Simulation summary

According to r2SCAN+rVV10, thulium oxide iodide (P4/nmm, #129) (remark: without LO-TO splitting) has a maximum zone-center phonon frequency (no LO-TO splitting) of 548 cm⁻¹.
At the HSE level, InMoOF2 (P4/mmm) shows an ε∞ of 5.48, a refractive index n of 2.34, a birefringence δ of 0.491, a normal-incidence reflectance below the band gap of 0.161 and an electronic polarizability of 10.7 Å³ per formula unit.
At the r²SCAN level, Ca2PO3N (Pnma) shows an E_f of -2.6 eV per atom.
At the r²SCAN level, AlCmO3 (R-3c, #167) shows a mean phonon frequency ⟨ω⟩ for Al atoms of 432 cm⁻¹, a mean phonon wavenumber (Cm) of 99 cm⁻¹ and a mean phonon frequency ⟨ω⟩ for O atoms of 446 cm⁻¹.
At the r²SCAN level, columbite-type MgV2O6 (Pbcn) shows an average on-site IFC (Mg) of 137 N/m, an average on-site IFC (V) of 546 N/m and an average on-site IFC (O) of 247 N/m.
At the r²SCAN level, Cd2GeP4 (Pnma, #62) (at 600 K) shows a median heat-carrier speed in the most thermally conductive direction of 2.0 km/s and a median phonon lifetime (heat-carrying modes, κ_max direction) of 11 ps.
At the r²SCAN level, NiCu3 (Cmmm, #65) shows a √⟨u²⟩ per Cartesian component for Ni at 298 K of 0.073 Å and a √⟨u²⟩ per Cartesian component for Cu at 298 K of 0.074 Å.
At the r2SCAN+U and HSE06 level, BaMo(BO3)2 (P-1, #2) shows a highest infrared-active longitudinal optical mode frequency of 1427 cm⁻¹.
According to r2SCAN with spin–orbit coupling, Ge2TeSe (Pm) (remark: The undoped crystal's own electrons and holes change the coefficient by 10 μV/K or more up to 10¹⁸ per cm³ at 300 K, up to 10¹⁹ at 600 K and up to 10²⁰ at 900 K, and the second set's often at heavier doping and lower temperature too. Those values hang on the gap, and on giving electrons and holes the same relaxation time. r2SCAN usually makes a gap too narrow. HSE06 gives these bands a gap of 0.11 eV) has a σ3/τ (undoped, 300 K) of 0.35 ×10¹⁸ per Ω m s, a σ3/τ (undoped, 600 K) of 1.5 ×10¹⁸ per Ω m s and a σ3/τ (undoped, 900 K) of 3.5 ×10¹⁸ per Ω m s.
According to r2SCAN with spin–orbit coupling, Zn2SnSiN4 (Pmn21, #31) has a ratio of a-axis electrical conductivity to relaxation time at 900 K without doping of 0.00051 ×10¹⁸ per Ω m s, a relaxation-time-normalized electrical conductivity of the undoped crystal parallel to the b axis at 900 K of 0.00030 ×10¹⁸ per Ω m s and an intrinsic c-axis conductivity per unit relaxation time (σc/τ) at T = 900 K of 0.00037 ×10¹⁸ per Ω m s.
According to r2SCAN+rVV10, shcherbinaite (divanadium pentoxide) has a phonon free energy at 50 K of 79 meV/atom, a phonon free energy at 100 K of 77 meV/atom, a phonon free energy at 200 K of 69 meV/atom, a phonon free energy at 298 K of 54 meV/atom, a phonon free energy at 600 K of -25 meV/atom and a phonon free energy at 1000 K of -184 meV/atom.
According to r²SCAN, Eu2BrClF2 (P4mm, #99) (at 300 K) has a phonon thermal conductivity of 2.1 W/m-K, a lattice thermal conductivity without isotope scattering of 2.1 W/m-K, a lattice thermal conductivity at a crystallite size of 100 nm of 1.7 W/m-K, a phonon thermal diffusivity Dph of 1.1 mm²/s, a CV of 1.90 MJ/(m³ K) and a Cv-weighted anharmonic phonon linewidth as % of frequency of 2.7.
At the r²SCAN level, BaTaF7 (Pa-3, #205) (at 300 K) shows a frequency below which phonons contribute 50% of κL of 32 cm⁻¹ and a frequency below which phonons contribute 90% of κL of 117 cm⁻¹.
According to r²SCAN, Tm2OS2 (P21/c, #14) (at 300 K) has a third-order anharmonic force in classically sampled thermal configurations as a percent of the harmonic force of 15, a percent 4-phonon contribution to τ⁻¹ of heat-carrying phonons of 5 and a percentage contribution of tunneling to thermal conductivity of 6.
At the r²SCAN level, Ca2MoN3 (P-1, #2) (remark: without LO-TO splitting) shows a maximum zone-center phonon frequency (no LO-TO splitting) of 900 cm⁻¹.
According to r2SCAN+U, cryolite-type trisodium hexafluorochromate has a cv at 298 K of 0.905 J/(g K).